Formula; Space group; Functional; Remark; Result
Li3Sc2PuS6; C2/m, No. 12; r²SCAN; -; mean electron effective mass 11.00 m_e
ZrPt2Cu2; C2/m, No. 12; r²SCAN; -; bulk modulus 190 GPa
KNa4CuO2S; P4/mmm, No. 123; r²SCAN shifted to the HSE06 gap; -; "refractive index at long wavelengths 1.75; electronic permittivity 3.06; refractive index at 589 nm 1.81; birefringence at long wavelengths 0.041; birefringence at 589 nm 0.038; Abbe number 17"
SrAu2GaGe; P4/nmm; r²SCAN; metallic, and in good metals electrons carry most of the heat; "bulk over shear modulus 2.74; longitudinal sound speed 3.51 km/s; transverse sound speed 1.74 km/s; mean sound speed 1.95 km/s; Debye temperature 210 K; minimum lattice thermal conductivity 0.51 W/(m K)"
Cs2PaSe3; Cmcm, No. 63; HSE; -; calculated band gap 2.04 eV
C15H22O2; P21; r²SCAN+rVV10; -; volume 8.0 Å³/atom
PdC10N2H10I2; C2/m, No. 12; r²SCAN+rVV10 shifted to the HSE06 gap; -; "onset of direct absorption at 1 per μm 2.98 eV; calculated onset above band gap 0.13 eV; onset of direct absorption at 10 per μm 3.05 eV; direct absorption at 589 nm 0.00 per μm; efficiency of an ideal solar cell 0.5 μm thick by direct absorption 4.5 %"
ordered K1.5Li0.5SeO3; P-3m1, No. 164; r²SCAN shifted to the HSE06 gap; -; "refractive index at 589 nm (across c) 1.75; refractive index at 589 nm (along c) 1.62"
La2RuIr3Si4; P-4m2, No. 115; r²SCAN; -; "elastic constant (C11) 253 GPa; elastic constant (C12) 145 GPa; elastic constant (C13) 124 GPa; elastic constant (C33) 245 GPa; elastic constant (C44) 68.9 GPa; elastic constant (C66) 51.0 GPa"
Hf2PdAl3; P6_3/mmc, No. 194; r²SCAN; metallic, and in good metals electrons carry most of the heat; "bulk over shear modulus 1.55; longitudinal sound speed 5.40 km/s; transverse sound speed 3.18 km/s; mean sound speed 3.53 km/s; Debye temperature 409 K; minimum lattice thermal conductivity 1.0 W/(m K)"
GeV2S4; C2/m, No. 12; r²SCAN; metallic, and in good metals electrons carry most of the heat; "bulk over shear modulus 1.38; longitudinal sound speed 5.52 km/s; transverse sound speed 3.35 km/s; mean sound speed 3.70 km/s; Debye temperature 419 K; minimum lattice thermal conductivity 0.98 W/(m K)"
SrCoRuSi2; I-4m2, No. 119; r²SCAN; -; formation energy -0.59 eV/atom